We ran PBEsol ΔSCF on HSE06 geometries on a Zr atom (bonded to 6 O at 2.06 to 2.33 Å and 1 Al at 3.19 Å; 2.3 Å from the defect's centre; 0.6 Å into the amorphous ZrO2 from the interface) at an O vacancy (charge 0; 0.9 Å into the amorphous Al2O3 from the interface) in a stack of ZrO2 on Al2O3 (both amorphous) (remark: atoms' shifts narrowly missed their lab check; one small model of the interface; includes a wider rearrangement of the stack) and found that its Zr 3d BE shift vs. the same atom without the defect is -0.60 eV, its Zr 3d binding-energy shift excluding final-state screening, vs. the same atom with no defect is -0.20 eV and its final-state component of the Zr 3d CLS vs. the same atom in the defect-free cell is -0.40 eV.
We ran optB88-vdW//rev-vdW-DF2 on the reaction Al(N(CH3)2)2I* → Al(N(CH3)2)I* + N(CH3)2* on Al/Cu-terminated η2-CuAl(001) (axes b < c < a) (remark: this method puts whole depositions too far uphill) and found that its reaction energy with each species adsorbed separately is 0.34 eV.
We ran r2SCAN on HSE06 geometries on a C atom occupying an O lattice site adjacent to a Si atom occupying an Al lattice site in alpha-Al2O3 (charge 0, spin 1/2, about C1 symmetry, nucleus: O with 4 Al at 1.85 to 1.97 Å, 2.74 Å from the atom with the most spin) (remark: in a test radical the isotropic part was over 25% off the all-electron value) and found that its isotropic part of the ¹⁷O hyperfine tensor is -26.3 MHz and its ¹⁷O anisotropic hfi parameter (A∥ − a)/2 is -5.60 MHz.
We ran rev-vdW-DF2 on W(CH3)6* → W(CH3)5* + CH3* on silicon-terminated tetragonal WSi2(112) with 4.8 preadsorbed I/nm² (periodic surface cell of 1.24 square nanometres) (remark: this method missed its lab check on clean surfaces' barriers; the barrier may be too high, as the path starts above the reactants' lowest state; the surface itself rearranges; the layer rearranges into a higher form than its reference, and a lower one may exist; the path may rise further; only an estimate, as no saddle converged) and found that its E_TS − E_IS, with the adsorbed reactant as initial state is 0.80 eV and its transition-state energy relative to the gas-phase reactant is 0.44 eV.
We ran r2SCAN+rVV10 on the Ruddlesden-Popper form of Ba4Ti3O10 (biaxially strained (001) film (-2%), Fmm2 phase) (remark: not checked against measurements) and found that its elastic strain energy relative to the stress-free state is 123.2 meV per formula unit and its average in-plane normal stress (positive in tension) is -4.7 GPa.
When gaseous Ti(OMe)2 (name: dimethoxotitanium) is calculated with binary-encounter-Bethe (BEB) theory on G0W0 levels//ωB97X-D3(BJ) (remark: not checked against measurements), the Maxwellian-averaged ionization rate coefficient at an electron temperature of 2 eV is 8.4e-16 m³/s, the Maxwellian-averaged ionization rate coefficient at an electron temperature of 3 eV is 4.6e-15 m³/s, the Maxwellian-averaged ionization rate coefficient at an electron temperature of 5 eV is 2.4e-14 m³/s and the Maxwellian-averaged ionization rate coefficient at an electron temperature of 10 eV is 1.1e-13 m³/s.
When an O atom (bonded to 1 In and 3 Zn; 3.17 Å from the defect) at interstitial H (charge -1; as H on metal; nearest metals Zn at 1.7 Å, Zn at 1.9 Å, In at 2.3 Å, Zn at 2.5 Å and Zn at 3.1 Å) in amorphous In-Ga-Zn oxide (In:Ga:Zn = 5:1:6) is calculated with DFT (r2SCAN) (remark: such values missed their lab check; a learned potential made the glass; usually not the lowest form at this charge; includes a lasting rearrangement of the glass), the oxygen-17 quadrupolar coupling C_Q is -1.64 MHz and the EFG tensor asymmetry is 0.57.
We ran HSE06 ΔSCF on r2SCAN geometries on Ca on Al's site next to Si on Al's site in wurtzite AlN [P63mc] (charge 0, atom: Ca with 5 N at 2.18 to 2.95 Å, part of the defect) (remark: such values missed their lab check, which had only other elements) and found that its Ca 2p XPS chemical shift vs. Ca on the Al site (q = -1) is 0.60 eV.
We ran DFT (r2SCAN) on an O atom (neighbours In at 2.11 Å (which has 5 O), In at 2.17 Å (5 O), In at 2.17 Å (6 O), In at 2.18 Å (6 O)) in amorphous indium gallium zinc oxide with an atomic ratio of In:Ga:Zn = 10:1:1 (pristine, quenched model 6) (remark: not checked against measurements; a learned potential made the glass) and found that its O 1s binding energy shift without final-state effects, relative to the O average in the defect-free film is 0.23 eV.
When the removal of one surface atom as Ru(g) on H/Ru(10-10) with 8.7 H atoms nm⁻² adsorbed on the originally clean surface (in-plane supercell area: 0.92 nm2) is calculated with RPBE//r2SCAN+rVV10 (remark: not checked against measurements; an upper bound; its electronic state is in doubt; r2SCAN+rVV10's magnetism here may be an artefact), the ΔE_removal at the most favorable site found, with any ligands drawn from the surface is 7.15 eV.
We ran DFT (r2SCAN) on a Ge atom occupying a La lattice site adjacent to a N atom occupying an O lattice site in hexagonal La2O3 (charge 0, at a 4-fold site of O, C1 but nearly Cs symmetry, local vibrational mode: the highest of 2 found about its light atoms, mainly a stretch of Ge-N) and found that its proportion of the vibrational mode's kinetic energy localised on the nitrogen of the defect is 0.85, its fraction of the mode's kinetic energy on a Ge atom 1.79 Å from the defect's N atom is 0.07, its squared amplitude of the normalised mass-weighted eigenvector on one O atom at a distance of 2.82 Å from the defect N is 0.04 and its polar angle θ of the displacement relative to c (defect N) is 80 deg.
When the reaction CH2OH* → CHOH* + H* on Si-terminated HfSi(210) (axes b < c < a) is calculated with rev-vdW-DF2, the r(C···H) of the scissile bond in the transition structure is 1.69 Å, the magnitude of the imaginary vibrational wavenumber at the saddle point, slab kept rigid is 1017 cm^-1, the q_Bader(ads) at the TS is -1.13 e and the E_ZPE(TS) − E_ZPE(IS) is -0.19 eV.
When gaseous Ga(NH2)3 (name: triamidogallium) is calculated with binary-encounter-Bethe (BEB) theory on G0W0 levels//ωB97X-D3(BJ) (remark: not checked against measurements), the electron-impact TICS at 70 eV is 11.4 Å², the electron-impact TICS at 100 eV is 11.3 Å², the electron-impact TICS at 200 eV is 9.39 Å², the electron-impact TICS at 500 eV is 5.87 Å² and the electron-impact TICS at 1000 eV is 3.69 Å².
When Hf at the Σ17 (530)[001] symmetric tilt grain boundary in bcc Mo (one solute atom per 0.87 nm²) is calculated with DFT-PBEsol (remark: only its sign in r2SCAN was checked against measurements), the effect of solute on work of separation, per solute atom, Rice-Wang (positive = cohesion-enhancing, negative = embrittling), without solute rearrangement to other surface sites is -0.08 eV.
When B on Si's site next to interstitial F in 4H-SiC [P63mc] (4H polytype, charge -1, spin 1/2, on the quasi-cubic site of Si, about C1 symmetry, nucleus: B with 1 F at 1.39 Å and 3 C at 1.71 to 1.72 Å, part of the defect, 3.22 Å from the atom with the most spin) is calculated with hybrid DFT (HSE06) (remark: this charge is never the stable one; in a test radical the isotropic part was over 25% off the all-electron value), the boron-11 hyperfine tensor eigenvalue closest to zero is 0.54 MHz, the ¹¹B principal hyperfine component A_2 (intermediate in magnitude) is 0.68 MHz, the principal ¹¹B hyperfine coupling constant with the largest absolute value is 8.09 MHz and the core spin-polarisation contribution to the ¹¹B Fermi contact term is -2.18 MHz.
We ran RPBE on r2SCAN geometries on Hf_Zr at the (111) CTB with a cation twin plane in cubic N1 Zr1 [Fm-3m] (remark: not checked against measurements) and found that its segregation energy at the site closest to the fault plane (negative = bound) is 0.084 eV and its segregation energy at the lowest-energy site near the fault (negative = bound) is -0.053 eV.
When Al-O bond breaking by F⁻(aq) in Al2O3 modeled as an AlCl2(H2O)-OAl(OH)2(H2O) cluster (3 additional explicit water molecules, 1 M etchant, pathway in which the metal first binds the incoming group) is calculated with r2SCAN-D4/SMD//B3LYP-D4 (remark: this method missed its lab check; includes the metal's uptake of water; the metal may hold too few waters; forms with a further bridge, which can be much lower, were left out), the ΔG_RC relative to isolated reactants (T = 25 °C) is -33.7 kJ mol⁻¹, the free energy of TS1 (Al–F formation with H transfer) relative to the isolated reactants at 25 °C is -1.6 kJ mol⁻¹, the G_rel of the intermediate after coordination of a new non-water ligand to the metal and before bond cleavage (25 °C, reference: separated reactants) is -68.6 kJ mol⁻¹, the Gibbs energy of the Al–O cleavage transition state (TS2) at 25 °C measured from the reactants at infinite separation is -23.6 kJ mol⁻¹ and the ΔG_PC relative to isolated reactants (T = 25 °C) is -52.0 kJ mol⁻¹.
We ran rev-vdW-DF2 with HSE06 band edges on a Pd interstitial in rhombohedral BaTiO3 (Δμ_i = 0 for all elements, relative to the elemental phases) (remark: a lower state may be missing; not checked against measurements) and found that its formation energy with the Fermi level at midgap is 3.71 eV and its lowest-formation-energy charge state at midgap is 2 e.
We ran binary-encounter-Bethe (BEB) theory on G0W0 levels//ωB97X-D3(BJ) on gaseous CuClBr (name: bromochlorocopper) (remark: not checked against measurements) and found that its electron-impact TICS at 12 eV is 0.190 Å², its electron-impact TICS at 15 eV is 1.60 Å², its electron-impact TICS at 20 eV is 3.89 Å², its electron-impact TICS at 30 eV is 6.88 Å², its electron-impact TICS at 50 eV is 9.44 Å² and its electron-impact TICS at 70 eV is 10.1 Å².
We ran RPBE at r2SCAN's lattice on a Ca atom occupying a Ga lattice site adjacent to a F interstitial in wurtzite GaN (charge -2, Cs symmetry, local vibrational mode: the highest of 8 found about its light atoms, mostly of atoms other than the defect's F) (remark: further local modes may be missing) and found that its ω_harm is 807 cm^-1.
When Al on Hf's site next to a vacancy of O in HfO2 [Pca21] (charge 0, spin 1/2, on the O site with 4 Hf at a mean 2.18 Å, about C1 symmetry, nucleus: Hf with 7 O at 2.06 to 2.25 Å, 3.75 Å from the atom with the most spin) is calculated with hybrid DFT (HSE06) (remark: hardly checked against measurements for such a metal; the electron may be partly the host's own; the orbital term is left out, and may be large; the isotropic part lacks core polarization), the principal component of A(¹⁷⁷Hf) with the smallest absolute value is 13.8 MHz, the ¹⁷⁷Hf principal hyperfine coupling constant (middle by magnitude) is 14.0 MHz and the ¹⁷⁷Hf A-tensor eigenvalue of largest magnitude is 15.6 MHz.
We ran transition-state theory on HSE06-D3(BJ)//r2SCAN+rVV10 with a ωB97M-V cluster correction on the reaction O-SiH3* + H2Se → O-SiH2(SeH)* + H2 (co-reactant's ligand exchange; following O-H* + SiH3(NiPr2) → O-SiH3* + HNiPr2; the grafted Si is bonded to one O of the surface) on α-cristobalite SiO2(101) with a single-silanol density of 4.9 nm⁻² (computational cell spanning 1.63 nm^2) (remark: r2SCAN+rVV10 missed its lab check on barriers) and found that its log_10 r for barrier crossing from the gas phase (r in s⁻¹ per unoccupied site, p = 1 Torr, T = 100 °C) is -19.1, its log_10 r for barrier crossing from the gas phase (r in s⁻¹ per unoccupied site, p = 1 Torr, T = 200 °C) is -14.8, its log_10 r for barrier crossing from the gas phase (r in s⁻¹ per unoccupied site, p = 1 Torr, T = 300 °C) is -12.0, its log_10 r for barrier crossing from the gas phase (r in s⁻¹ per unoccupied site, p = 1 Torr, T = 400 °C) is -10.0, its decadic logarithm of the unimolecular rate constant (s⁻¹) for reaction of the adsorbed complex at 100 °C is -14.9 and its decadic logarithm of the unimolecular rate constant (s⁻¹) for reaction of the adsorbed complex at 200 °C is -9.5.
When a Zn atom (bonded to 6 O; 3.59 Å from the defect) at interstitial H (charge -1; as H on metal; nearest metals In at 1.8 Å, In at 2.2 Å, Zn at 2.8 Å, In at 3.2 Å and Ga at 3.4 Å) in amorphous indium gallium zinc oxide with an atomic ratio of In:Ga:Zn = 3:2:1 is calculated with DFT (r2SCAN) (remark: such values missed their lab check; a learned potential made the glass; usually not the lowest form at this charge), the ⁶⁷Zn quadrupolar coupling constant C_Q is 20.3 MHz and the EFG tensor asymmetry is 0.84.
When the first intermediate in the aqueous cleavage of the B-O bond of BF2-OSi(OH)3 (a cluster model of borosilicate glass) by two HF (3 further explicit waters, etchant at 1 mol/L, its parts already together, associative path; at this point: adduct) is calculated with B3LYP-D4/C-PCM, the boron–oxygen separation along the bond to the leaving group is 1.428 Å.